Calculated properties

cubic CsBr(110) on top of monoclinic BaBiO3(10-1)
functional: r2SCAN+rVV10
separation work: 0.569 J/m2
minimum distance across the interface d_min: 3.11 Å
potential step due to the interface dipole: -0.992 eV

P63/mmc Ti(10-11) on F-43m ZnS(110)
functional: r2SCAN+rVV10
remark: this method failed a lab check: work of separation
separation work: 2.62 J/m2